Q: What does DFT-HSE06 give for cubic Al<sub>3</sub>InAs<sub>4</sub> (P-43m)?
A: The theoretical E<sub>g</sub>^dir is 2.17 eV and the theoretical band gap including spin-orbit coupling is 2.04 eV.